Computed values

1. Zn2Fe (Cmcm), (110) facet, slab thickness = 10.2 Å: hybrid DFT (HSE06) (remark: doubtful) work function φ 4.33 eV